ordered Zr$_{0.5}$Ti$_{0.5}$Cr$_{2}$ in P$\bar{3}$m1, trigonal by DFT-r2SCAN -> shear modulus μ 52 GPa, Young's modulus E 137 GPa
yttrium platinum antimonide (YPtSb) in F$\bar{4}$3m, cubic by DFT-r2SCAN -> shear modulus μ 53 GPa, Young's modulus E 136 GPa
double perovskite calcium magnesium tungstate by DFT-r2SCAN -> shear modulus μ 87 GPa, Young's modulus E 219 GPa
Dy3 Fe6 Ge5 in Immm, orthorhombic by DFT-r2SCAN -> shear modulus μ 71 GPa, Young's modulus E 173 GPa
ilmenite-type ZnTiO3 in R-3 by r2SCAN+U+rVV10 -> shear modulus μ 65 GPa, Young's modulus E 177 GPa
Cr1 F4 Sr1 in I4/mcm, tetragonal by r2SCAN+U -> shear modulus μ 30 GPa, Young's modulus E 79 GPa
Ti3ON in C2/m by DFT-r2SCAN -> shear modulus μ 95 GPa, Young's modulus E 248 GPa
Al1 La2 Ni4 Si3 in P4mm, tetragonal by DFT-r2SCAN -> shear modulus μ 50 GPa, Young's modulus E 131 GPa
Nb1 Ni12 Sb3 in Pmm2, orthorhombic by DFT-r2SCAN -> shear modulus μ 62 GPa, Young's modulus E 169 GPa
Fe1 Ga3 Mn2 in Cmce, orthorhombic by DFT-r2SCAN -> shear modulus μ 70 GPa, Young's modulus E 173 GPa
Ba2Nb2TeO10 in Pbca by DFT-r2SCAN -> shear modulus μ 45 GPa, Young's modulus E 115 GPa
Ba2 Cu2 F12 V1 in P$\bar{1}$, triclinic by r2SCAN+U -> shear modulus μ 21 GPa, Young's modulus E 57 GPa